First-principles data

monoclinic Hg₃SO₄ (P2₁/m)
functional: r²SCAN+rVV10
magnetic moment: 0.00 μB per atom

tetragonal Ta₂PdGe₂ (I4/mmm)
functional: r²SCAN
remark: the magnetic order is undecided
magnetic moment: 0.09 μB per atom

rhombohedral K₂ZrAs₂O₆ (R-3m)
functional: HSE
magnetic moment: 0.00 μB per atom

tetragonal AlVO₄ (I4₁/a)
functional: r²SCAN
magnetic moment: 0.00 μB per atom